DFT results

SCAN+rVV10 predicts that pyrochlore indium pyrosilicate (15 GPa) has an effective mass of electrons of 0.32 m_e.
r2SCAN predicts that Ni3ZnO7 (R-3) (+2% biaxial strain in the (0001) plane, other dimensions held) has an effective mass of electrons of 1.59 m_e.